Simulation summary

K2MnCl6 (Fm-3m) by PBE → ρ_calc 2.36 g/cm3, energy relative to competing phases -84 meV/atom, crystal binding energy relative to isolated atoms 3.04 eV atom⁻¹; vs experiment: density = 2.56 g/cm³ (K2PtCl6 type, powder, X-ray density)